PBE gives CaLiAs (space group P6̄2m) a ΔEf of -1.06 eV per atom.